Task: estimate the classical Monte Carlo in a field (on HSE06's couplings and r²SCAN+U's moments) result for Gd4MgMnCr2O12 (space group P-1) (couplings: orders-hse06, transition: Curie, tesla: 5).
Answer: peak magnitude of ΔS_M for μ₀ΔH = 5 T 15.7 J/(kg K) and peak magnitude of ΔS_M per unit volume for μ₀ΔH = 5 T 118 mJ/(cm³ K)